First-principles data

## hexagonal Ca2Cu2SiGe in P-6m2
vdW-DF-cx results
remark: doubtful: it relaxed to a cell whose proportions differ from the given one's by over 8%
calculated energy gap: 0.00 eV